DFT results

Within rev-vdW-DF2, a sheet of Hf2ZrTiN4Br4 (space group Fmm2) (1 layer) is found to have a hole effective mass (harmonic mean over directions) of 0.389 mₑ.

Within PBE+D3, Br3 Cl3 Rb2 Sn1 (space group Fmm2) (remark: doubtful) is found to have a hole effective mass (harmonic mean over directions) of 1.383 mₑ.

YInScAlN4 (space group P2/m) was studied in PBE (remark: doubtful), where its hole effective mass (harmonic mean over directions) equals 0.694 mₑ.

A free-standing 2D crystal of Mo1 S2 Se2 W1 (space group Pm) (1L nanosheet) was studied in r2SCAN+D3(BJ), where its hole effective mass (harmonic mean over directions) equals 0.491 mₑ.

Within PBE+D3(BJ), a free-standing 2D crystal of Bi1 Sb1 Te3 (space group R3m) (N = 3 layers) is found to have a hole effective mass (harmonic mean over directions) of 0.365 mₑ.

Within PBE, Al3 Ga1 O8 Zn2 (space group R-3m) (remark: doubtful) is found to have a hole effective mass (harmonic mean over directions) of 0.848 mₑ.

Ge1 S1 Sn1 Te1 (space group R3m) was studied in GLLB-SC, where its hole effective mass (harmonic mean over directions) equals 0.088 mₑ.

Ga1 In3 Se4 (space group Pm) was studied in revPBE+D3(BJ), where its hole effective mass (harmonic mean over directions) equals 0.141 mₑ.

Within PBEsol, Al2 B1 In3 P3 Sb3 (space group P31m) is found to have a hole effective mass (harmonic mean over directions) of 0.157 mₑ and an E_mix (ref. InAlPSb and InBPSb, both P3m1) of -14.97 meV per atom.

Within rev-vdW-DF2, a sheet of MoSeTe (space group Cm) (1 layer) is found to have a hole effective mass (harmonic mean over directions) of 0.852 mₑ.

Within PBE, Ba1 Ca1 O6 Sn2 (space group Fm-3m) (remark: doubtful) is found to have a hole effective mass (harmonic mean over directions) of 1.036 mₑ.

Au2WS4 (space group P-42m) was studied in PBE, where its hole effective mass (harmonic mean over directions) equals 0.671 mₑ.